[PET-OMat-S (machine-learned potential)] tetragonal Ti2TaZn in P4/mmm, no. 123 (remark: without LO-TO splitting): top optical phonon = 236 cm⁻¹
[r²SCAN+rVV10] SnZnSeTe in Pmn21: volume = 29.9 Å³ per atom
[r²SCAN+rVV10] monoclinic W2Mo2Te3S3Se2 in Pm, no. 6: volume = 21.7 Å³ per atom
[HISS] hexagonal Y2AgAuTe in P-6m2, no. 187: volume = 26.7 Å³ per atom
[DD-PBE0] InAl2P3 in I-4m2, +2% biaxial strain in the (001) plane: calculated smallest direct gap = 2.368 eV
[PET-OMAD-S (machine-learned potential)] Sr2CaBN3 in P4/mmm: bulk modulus = 75 GPa
[SevenNet-0 (machine-learned potential)] tetragonal Ca2Rh in I4/mmm, no. 139 (remark: doubtful: it relaxed to a cell whose proportions differ from the given one's by over 8%): lowest optical phonon at the zone centre (negative if imaginary) = 113.6 cm⁻¹
[optB86b-vdW] ZrNbN2 in P-6: energy of formation = -1.48 eV per atom
[SevenNet-l3i5 (machine-learned potential)] LaPtGe2As in I4mm (remark: doubtful: it relaxed to a cell whose proportions differ from the given one's by over 8%; without LO-TO splitting): top optical phonon = 245 cm⁻¹
[PET-OMAD-S (machine-learned potential)] orthorhombic SnHg2Cd2S5 in Imm2, no. 44 (remark: without LO-TO splitting): top optical phonon = 271 cm⁻¹
[DFT-r2SCAN] tetragonal ordered Cs0.5Rb1.5S in P-4m2, no. 115: mean electron mass = 0.36 electron masses
[r²SCAN-L] hexagonal Ru5Pt3 in P-6m2, no. 187: density of states within about 0.2 eV of the Fermi level = 1.162 states/eV per atom